Task: estimate the WC result for Hf$_2$ZrC$_3$ (space group No. 164) (constrained to the Hf$_2$TiC$_3$ lattice).
Answer: N(E) within ~0.2 eV of E$_F$ 0.138 states/eV per atom

Task: estimate the BLYP result for Ti$_2$Nb$_2$VN$_5$ (space group No. 107) (-2% equibiaxial strain in (100)).
Answer: N(E) within ~0.2 eV of E$_F$ 0.568 states/eV per atom and average in-plane stress (tensile positive) -9.241 GPa

Task: estimate the MACE-MPA-0 (machine-learned potential) result for ScGaAl$_2$P$_4$ (space group No. 123).
Answer: volume 17 Å³/atom

Q: What does PBEsol give for Al5B2N7 (space group R3m)?
A: The volume is 9 Å³/atom.

Q: What does PBE give for InGa$_3$Se$_3$S (space group No. 156)?
A: The average electron effective mass is 0.12 m_e.

Task: estimate the PBEsol result for Mo (space group No. 194).
Answer: crystallographic density D$_x$ 10.22 g/cm3, mean nearest-neighbour distance 2.732 Å, cell length a 2.732 Å, c 4.822 Å and shortest interatomic distance involving Mo 2.732 Å
Experimentally, Mo (cubic, Im-3m) has a density of 10.2 g/cm³.

Task: estimate the SevenNet-0 (machine-learned potential) result for SnSi$_3$ (space group No. 160) (+4.5% equibiaxial strain in (0001)).
Answer: energy relative to the unstrained structure 32.60 meV atom⁻¹ and average in-plane stress (tensile positive) 4.608 GPa

Q: What does LDA give for PbCd$_5$SeTe$_5$ (space group No. 156)?
A: The average electron effective mass is 0.24 m_e.